Calculated properties

According to PBEsol+SOC, LiCoCl₃ (space group Cmc2₁) (AFM, alternating (001) planes) (remark: doubtful: it includes the strain energy of another functional's geometry) has a ΔE vs. the FM-initialized calculation of 0.98 meV per Co atom.

At the r2SCAN+rVV10 level, Sr2CoO3Cl (space group P4/nmm) (spins alternating (100) planes) shows a ΔE vs. the FM-initialized calculation of 0.96 meV per Co atom.

According to r2SCAN meta-GGA, Sc₄Co₂PdZn (space group R3̄m) (AFM, alternating (101̄0) planes) (remark: doubtful: it includes the strain energy of another functional's geometry) has a ΔE vs. the FM-initialized calculation of 32.01 meV per Co atom.

At the RPA@PBEsol level, PtCo3Ga4 (space group R3) (no spin) (remark: doubtful: it includes the strain energy of another functional's geometry) shows a ΔE vs. the FM-initialized calculation of 29.42 meV per Co atom.

According to r2SCAN meta-GGA, LaCoGe (space group P4/nmm) (AFM, alternating (100) planes) (remark: doubtful) has a ΔE vs. the FM-initialized calculation of 37.86 meV per Co atom.

According to HSE06 hybrid DFT, Co₄Ga (space group I4/m) (AFM, alternating (001) planes) (remark: doubtful: it includes the strain energy of another functional's geometry) has a ΔE vs. the FM-initialized calculation of 353.1 meV per Co atom.

According to r2SCAN meta-GGA, Co₆N (space group P3̄1m) (AFM, alternating (0001) planes) (remark: doubtful: it includes the strain energy of another functional's geometry) has a ΔE vs. the FM-initialized calculation of 261.9 meV per Co atom.

At the BEEF-vdW level, Co5Al (space group Amm2) (no spin) (remark: doubtful: it includes the strain energy of another functional's geometry) shows a ΔE vs. the FM-initialized calculation of 189.2 meV per Co atom.

According to OFR2, ordered CoAl₀.₅In₀.₅O₄ (space group P1̄) (NSP calculation) (remark: doubtful: it includes the strain energy of another functional's geometry) has a ΔE vs. the FM-initialized calculation of 234.3 meV per Co atom.

At the DFT-LDA level, CoPtBr₆ (space group C2/m) (AFM, alternating (110) planes) (remark: doubtful: it includes the strain energy of another functional's geometry) shows a ΔE vs. the FM-initialized calculation of -1.56 meV per Co atom.

According to r2SCAN-L, Co₄Ag₃Al (space group Cm) (NSP calculation) (remark: doubtful: it includes the strain energy of another functional's geometry) has a ΔE vs. the FM-initialized calculation of 275.8 meV per Co atom.

According to r2SCAN meta-GGA, ScCoC (space group P4₂/mmc) (AFM, alternating (110) planes) (remark: doubtful: it includes the strain energy of another functional's geometry) has a ΔE vs. the FM-initialized calculation of -53.40 meV per Co atom.

At the optPBE-vdW level, CoAu₃In₃Sn (space group Pmm2) (AFM, alternating (010) planes) (remark: doubtful: it includes the strain energy of another functional's geometry) shows a ΔE vs. the FM-initialized calculation of -2.72 meV per Co atom.

According to r2SCAN meta-GGA, CoAl₆ (space group R3̄m) (AFM, alternating (0001) planes) (remark: doubtful: it includes the strain energy of another functional's geometry) has a ΔE vs. the FM-initialized calculation of 17.38 meV per Co atom.

At the DFT-LDA level, Pd₄Co₅ (space group I4/mmm) (NSP calculation) (remark: doubtful: it includes the strain energy of another functional's geometry) shows a ΔE vs. the FM-initialized calculation of 265.3 meV per Co atom.

According to r2SCAN-L, CoPt₄ (space group I4/mmm) (AFM, alternating (101) planes) (remark: doubtful: it includes the strain energy of another functional's geometry) has a ΔE vs. the FM-initialized calculation of 97.38 meV per Co atom.

According to HSE06 hybrid DFT, Hf₂CoIn (space group P4/mmm) (AFM, alternating (110) planes) (remark: doubtful: it includes the strain energy of another functional's geometry) has a ΔE vs. the FM-initialized calculation of 115.6 meV per Co atom.

According to r2SCAN meta-GGA, CoPt₇ (space group Fm3̄m) (AFM, alternating (111) planes) (remark: doubtful) has a ΔE vs. the FM-initialized calculation of 48.95 meV per Co atom.